Simulation summary

- Au4Zn8Ga (space group Pmm2): r2SCAN meta-GGA Au–Zn nearest-neighbor distance 2.61 Å, Zn–Ga nearest-neighbor distance 2.62 Å, minimum Zn–Zn interatomic distance 2.62 Å, minimum Au–Au interatomic distance 2.75 Å
- C10H7Cu3I2N2S (space group C2/m): r2SCAN+rVV10 shifted to the HSE06 gap real part of the refractive index for E ∥ a at 589 nm 2.11, index of refraction for b-polarized light (589 nm) 2.36, RI (λ = 589 nm, ⊥ ab plane) 2.69
- TiVMo14 (space group Cmmm): r2SCAN meta-GGA reflectivity for light of wavelength 450 nm 58 %, reflectivity for light of wavelength 550 nm 60 %, reflectivity for light of wavelength 633 nm 61 %, reflectivity for light of wavelength 650 nm 62 %
- Ba3 Mo2 O9 Y1 (space group C2/m, #12): r2SCAN+U distance to the convex hull 40 meV per atom, volumetric mass density 6.21 g/cm^3